Calculated properties

formula  space group  system  functional  remark  result  experimental value
PbCl2  Fm-3m, No. 225  +3% [110] uniaxial strain, lateral dimensions fixed  HSE06  -  calculated direct band gap 5.020 eV  unstrained PbCl2 (orthorhombic, Pnma): band gap = 4.86 eV (5 K, from n=1 and n=2 excitons, assumed hydrogenic, exciton series)
WMoN2  Pmm2, No. 25  -  LDA  -  density of electronic states g(E) within roughly 0.2 eV on either side of the Fermi level 0.499 states/eV per atom; mean Fermi velocity ⟨vF⟩ 5.736 10⁵ m/s; shear modulus (VRH average) 179.8 GPa; VRH Young's modulus 470.5 GPa; ν_VRH 0.308; polycrystalline longitudinal elastic wave velocity vl 7.065 km/s  -
TaSi  Fm-3m, No. 225  -  CHGNet 0.3.0 (machine-learned potential)  -  average volume per atom 16.3 Å3/atom  -
In2PAs  P-4m2, No. 115  -  RPBE  -  average volume per atom 28.7 Å3/atom  -
Ti4In2CO  P-3m1, No. 164  -  PBE  doubtful: it includes the strain energy of another functional's geometry  formation energy per atom -1.00 eV per atom  -
CuB2I8  P-3m1, No. 164  -  LDA  -  density of electronic states g(E) within roughly 0.4 eV on either side of the Fermi level 0.448 states/eV per atom  -
cubic EuTiO3  -  under biaxial strain of +1% in the (001) plane  PBEsol  -  density 6.953 g/cc; ⟨dNN⟩ 2.105 Å; shortest Eu nearest-neighbour distance 2.749 Å; first-shell Eu bond distance (max.) 2.770 Å; lattice strain perpendicular to the (001) planes -0.576 %  unstrained EuTiO3 (perovskite type, Pm-3m): density = 6.952 g/cm³ (X-ray cell volume)
TaWCrP3  P3m1, No. 156  -  MACE-MPA-0 (machine-learned potential)  -  minimum optical phonon frequency ω_min at the Γ point (imaginary modes negative) 92.99 cm-1  -